{"compound": "Mo", "space_group": "Im-3m", "system": "interstitial Br, most stable site, Br next to 5 Mo, host Mo displaced off the lattice sites", "method": "r²SCAN", "shortest Br-Mo interatomic distance [Å]": 2.24, "Br offset from the closest perfect-lattice Mo position (a vacancy) [Å]": 1.36}